Simulation summary

Within r2SCAN, VGeSb (P4/nmm, no. 129) is found to have a net magnetic moment of 0.0 μB per atom.

Within r2SCAN, VI2 (Pbcn) is found to have a net magnetic moment of 1.0 μB per atom.